DFT results

compound  system  method  remark  result
the reaction MoO2Cl2* → MoO2Cl* + Cl* on Mo(321) precovered with 5.4 Si per nm²  1.11 nm² cell  harmonic transition-state theory on rev-vdW-DF2  this method missed its lab check on clean surfaces' barriers; the barrier may be too high, as the path starts above the reactants' lowest state; may be too fast, as any rise to the separated fragments isn't counted  log10 of the reactive sticking coefficient at 300 °C 0.0
reaction N2* → 2 N* on Si-terminated NbSi2(10-12) precovered with 5.9 N per nm²  1.53 nm² surface supercell  harmonic transition-state theory on optB88-vdW//rev-vdW-DF2  the same calculation in rev-vdW-DF2 missed its lab check on clean surfaces' barriers; the surface itself rearranges; counts from the reactant's rearranged layer  log10 of the reactive sticking probability at 300 °C, assuming no blocking by the layer -8.4